First-principles data

Crystal  Method  Zn–Te distance to the 4 nearest Te neighbors [Å]  Stretching force constant between zinc and each of its 4 nearest tellurium atoms [eV/Å²]
zinc-blende ZnTe  HSE06  2.66  3.4